According to r²SCAN+rVV10//rev-vdW-DF2, the reaction Al(dmap)Cl2* → AlCl2* + dmap* on Al/Cu-terminated θ-CuAl2(101) (dmap: 1-dimethylamino-2-propoxide) (remark: the same calculation in rev-vdW-DF2 missed its lab check) has an activation energy from the adsorbed reactant of 1.55 eV and a transition-state energy referenced to the vapor-phase reactant of -0.40 eV. According to optB88-vdW//rev-vdW-DF2, the reaction HCOOH* → COOH* + H* on Ru(10-15) precovered with 8.9 CO per nm² (1.35 nm² cell) (remark: the same calculation in rev-vdW-DF2 missed its lab check on clean surfaces' barriers; the layer rearranges into a higher form than its reference, and a lower one may exist; the barrier may be too high, as the path starts above the reactants' lowest state; the search may have missed a lower arrangement of the layer) has an activation energy from the adsorbed reactant of 0.62 eV and an activation energy of the reverse reaction from the separately adsorbed products of 0.68 eV. According to r²SCAN+rVV10//rev-vdW-DF2, the surface reaction NH2* → NH* + H* on CsCl-type RuSi (110), Ru/Si-terminated, carrying 14.4 Si per nm² beforehand (A = 0.97 nm²) (remark: the same calculation in rev-vdW-DF2 missed its lab check on clean surfaces' barriers; the surface itself rearranges) has an activation energy from the adsorbed reactant of 0.48 eV and an activation energy of the reverse reaction from the separately adsorbed products of 0.86 eV. At the optB88-vdW//rev-vdW-DF2 level, the reaction Si3H8* → SiH3SiH2* + SiH3* on Si-terminated C54-TiSi2(111) precovered with 10.3 CH3 per nm² (A = 1.36 nm²) (remark: the same calculation in rev-vdW-DF2 missed its lab check on clean surfaces' barriers; the surface itself rearranges; it may split as it lands; the layer has a lower arrangement that the search missed; may include a further rebuilding of the surface; only an estimate, as no saddle converged) shows an activation energy from the adsorbed reactant of 3.02 eV.